DFT results

formula & case & theory & remark & result \\
\hline
the gas-phase oxidative addition MoCp(CO)(NO) + SiH2Cl2 → Mo(SiH2Cl)CpCl(CO)(NO) & - & transition-state theory with Eckart tunneling on ωB97M-V//ωB97X-D3(BJ) (ωB97X-V for some structures) & this method missed its lab check on rates; overstated, as the saddle lies below the reactants; may be far slower at low pressure & log10 of the per-collision reaction probability at 100 °C in the high-pressure limit 0.0; log10 of the per-collision reaction probability at 200 °C in the high-pressure limit -0.2; log10 of the per-collision reaction probability at 300 °C in the high-pressure limit -1.0; log10 of the per-collision reaction probability at 400 °C in the high-pressure limit -1.7 \\
bare Mo(110) & reaction MoO2Cl2 → MoO2Cl* + Cl* at a full inhibitor layer of butyl(dimethylamino)dimethylsilane (bound by SiMe2(nBu)(NMe2) → SiC8H20N* + ½ H2; 2.0 per nm²), 1.54 nm² cell, gas at 10 Pa & transition-state theory on rev-vdW-DF2//r2SCAN+rVV10 & not checked against measurements; an upper limit; the inhibitors move aside, over an unknown barrier; with estimated vibrations & log10 γ (γ = reaction probability per collision) at 400 °C 0.0 \\
gas-phase abstraction Ru(EtCp)2 + H → Ru(cyclo[C(CHCH3)CHCHCHCH])(EtCp) + H2 & - & transition-state theory with Eckart tunneling on ωB97M-V//ωB97X-D3(BJ) & not checked against measurements & log10 of the per-collision reaction probability at 100 °C in the high-pressure limit -5.4; log10 of the per-collision reaction probability at 200 °C in the high-pressure limit -4.8; log10 of the per-collision reaction probability at 300 °C in the high-pressure limit -4.3; log10 of the per-collision reaction probability at 400 °C in the high-pressure limit -3.9 \\
amorphous HfO$_{2}$ surface with 6.7 F atoms per nm² & reaction F* + BuSH → SBu* + HF (BuSH = butanethiol), cell footprint 1.19 nm², gas pressure set to 10 Pa & transition-state theory on HSE06-D3(BJ)//r2SCAN+rVV10 & r2SCAN+rVV10 missed its lab check on sticking probabilities; one patch of a glass that a learned potential made; the slab has a lower form & log10 γ (γ = reaction probability per collision) at 250 °C -6.2 \\
W (110), bare & reaction Hf(NO3)4 → HfN4O12* (with its ring open) at a full inhibitor layer of (dimethylamino)trimethylsilane (bound by SiMe3(NMe2) → SiC5H14N* + ½ H2; 2.0 per nm²), cell footprint 1.48 nm², gas pressure set to 10 Pa & transition-state theory on rev-vdW-DF2//r2SCAN+rVV10 & not checked against measurements; an upper limit; the inhibitors move aside, over an unknown barrier; with estimated vibrations & log10 γ (γ = reaction probability per collision) at 250 °C 0.0 \\
the gas-phase ligand exchange AlCl3 + SiH(CH3)3 → AlHCl2 + SiCl(CH3)3 & - & transition-state theory with Eckart tunneling on ωB97M-V//ωB97X-D3(BJ) & not checked against measurements & log10 of the per-collision reaction probability at 100 °C in the high-pressure limit -10.7; log10 of the per-collision reaction probability at 200 °C in the high-pressure limit -9.5; log10 of the per-collision reaction probability at 300 °C in the high-pressure limit -8.8; log10 of the per-collision reaction probability at 400 °C in the high-pressure limit -8.2 \\
Co(CO)$_{2}$(NO) + H$_{2}$O → CoH(OH)(CO)$_{2}$(NO) (gas phase, oxidative addition) & - & transition-state theory with Eckart tunneling on ωB97M-V//ωB97X-D3(BJ) & this method missed its lab check on rates; spin-contaminated; may be far slower at low pressure & log10 of the per-collision reaction probability at 100 °C in the high-pressure limit -24.2; log10 of the per-collision reaction probability at 200 °C in the high-pressure limit -20.0; log10 of the per-collision reaction probability at 300 °C in the high-pressure limit -17.2; log10 of the per-collision reaction probability at 400 °C in the high-pressure limit -15.2 \\
AlN(0001) with 0.75 ML NH$_{2}$ + 0.25 ML NH$_{3}$ on the surface Al atoms & reaction N-H* + MoOCl4 → N-MoOCl3* + HCl, cell footprint 1.00 nm², gas pressure set to 10 Pa & transition-state theory on rev-vdW-DF2//r2SCAN+rVV10 & this method missed its lab check on sticking probabilities; other bonds change too; the polar slab has an unscreened field & log10 γ (γ = reaction probability per collision) at 250 °C -5.2 \\
gas-phase oxygen transfer Ir(acac)(CO)2 + N2O → IrO(acac)(CO)2 + N2 & acac: acetylacetonate & transition-state theory with Eckart tunneling on ωB97M-V//ωB97X-D3(BJ) & this method missed its lab check on rates & log10 of the per-collision reaction probability at 100 °C in the high-pressure limit -28.5; log10 of the per-collision reaction probability at 200 °C in the high-pressure limit -23.3; log10 of the per-collision reaction probability at 300 °C in the high-pressure limit -19.8; log10 of the per-collision reaction probability at 400 °C in the high-pressure limit -17.4 \\
gas-phase oxidative addition Rh(C2H4)2(acac) + HCl → RhH(C2H4)2(acac)Cl & acac: acetylacetonate & transition-state theory with Eckart tunneling on ωB97M-V//ωB97X-D3(BJ) & this method missed its lab check on rates; may be far slower at low pressure & log10 of the per-collision reaction probability at 100 °C in the high-pressure limit -12.9; log10 of the per-collision reaction probability at 200 °C in the high-pressure limit -11.0; log10 of the per-collision reaction probability at 300 °C in the high-pressure limit -9.7; log10 of the per-collision reaction probability at 400 °C in the high-pressure limit -8.8 \\
protolytic elimination of CH$_{4}$ from SiH(CH$_{3}$)$_{3}$ + CH$_{3}$OH to form SiH(CH$_{3}$)$_{2}$(OCH$_{3}$) in the gas phase & - & transition-state theory with Eckart tunneling on ωB97M-V//ωB97X-D3(BJ) & this method missed its lab check on rates & log10 of the per-collision reaction probability at 100 °C in the high-pressure limit -28.8; log10 of the per-collision reaction probability at 200 °C in the high-pressure limit -23.8; log10 of the per-collision reaction probability at 300 °C in the high-pressure limit -20.5; log10 of the per-collision reaction probability at 400 °C in the high-pressure limit -18.2 \\
amorphous MoO$_{3}$ with an OH density of 4.1 nm⁻², as a model of native Mo oxide & reaction O-H* + Hf(NEtMe)4 → O-Hf(NEtMe)3* + HNEtMe (Hf(NEtMe)4 = tetrakis(ethylmethylamido)hafnium), cell footprint 1.46 nm², gas pressure set to 10 Pa & transition-state theory on rev-vdW-DF2//r2SCAN+rVV10 & this method missed its lab check on sticking probabilities; an upper limit; no saddle was found; one patch of a glass that a learned potential made & log10 γ (γ = reaction probability per collision) at 250 °C 0.0 \\
gas-phase reaction C6H5NH2 + Si(OH)3(Si(OH)3) → SiH(OH)3 + Si(OH)3(NHC6H5) & second reactant: a molecular model of an oxygen vacancy, which is an Si-Si bond; surface modeled: silica & transition-state theory with Eckart tunneling on ωB97M-V//ωB97X-D3(BJ) & not checked against measurements; another path may be far faster & log10 of the per-collision reaction probability at 100 °C in the high-pressure limit -21.3; log10 of the per-collision reaction probability at 200 °C in the high-pressure limit -18.5; log10 of the per-collision reaction probability at 300 °C in the high-pressure limit -16.6; log10 of the per-collision reaction probability at 400 °C in the high-pressure limit -15.3 \\
the gas-phase silylation AlCl3 + SiH4 → Al(SiH3)Cl2 + HCl & - & transition-state theory with Eckart tunneling on ωB97M-V//ωB97X-D3(BJ) & not checked against measurements & log10 of the per-collision reaction probability at 100 °C in the high-pressure limit -26.5; log10 of the per-collision reaction probability at 200 °C in the high-pressure limit -21.6; log10 of the per-collision reaction probability at 300 °C in the high-pressure limit -18.3; log10 of the per-collision reaction probability at 400 °C in the high-pressure limit -16.0 \\
gas-phase addition of NH$_{3}$ to MoO$_{2}$Br$_{2}$ to form Mo(NH$_{2}$O)(OH)Br$_{2}$ & - & transition-state theory with Eckart tunneling on ωB97M-V//ωB97X-D3(BJ) & not checked against measurements; part of the path wasn't followed, so the barrier may be higher; needs a change of spin, so may be far slower; may be far slower at low pressure & log10 of the per-collision reaction probability at 100 °C for the triplet pathway in the high-pressure limit -41.6; log10 of the per-collision reaction probability at 200 °C for the triplet pathway in the high-pressure limit -33.8; log10 of the per-collision reaction probability at 300 °C for the triplet pathway in the high-pressure limit -28.7; log10 of the per-collision reaction probability at 400 °C for the triplet pathway in the high-pressure limit -25.1 \\
methylated amorphous SiO2 (a model of SiOCH), with 2.8 Si-CH3 and 1.4 OH per nm² & reaction O-H* + Ru(EtCp)(NC4H4) → O-Ru(EtCp)* + pyrrole (Ru(EtCp)(NC4H4) = (ethylcyclopentadienyl)(pyrrolyl)ruthenium) at a full inhibitor layer of acetic acid (bound by AcOH + OH* → C2H3O2* + H2O; 0.7 per nm²), 1.45 nm² cell, gas at 10 Pa & transition-state theory on r2SCAN+rVV10 & not checked against measurements; no saddle was found; one patch of a glass that a learned potential made; the products lie above the transition state; the slab may have a lower form; with estimated vibrations & log10 γ (γ = reaction probability per collision) at 250 °C -14.9 \\